DFT results

With rev-vdW-DF2, we obtain for the reaction CCHC* → CHC* + C* on Rh(111) precovered with 4.0 CO per nm² (simulation cell of 1.01 nm² in the surface plane) a C–C distance at the transition state (breaking bond) of 2.20 Å, an imaginary frequency of the transition state (magnitude, rigid slab) of 283 cm⁻¹, a net Bader charge of the adsorbate at the transition state of -0.58 e and a ZPE correction to the forward barrier of -0.10 eV.
Calculations on gaseous MoF3Cl (name: chlorotrifluoromolybdenum) with B2GP-PLYP-D3(BJ)//ωB97X-D3(BJ) (remark: the singlet is spin-contaminated, so the true gap is probably about twice this) yield a S–T gap E_singlet − E_triplet (without ZPVE) of 0.41 eV.